We ran GGA-PBEsol on CaZrF6 (Fm-3m) (on the lattice of CaTiF6) and found that its calculated band-gap energy is 7.32 eV.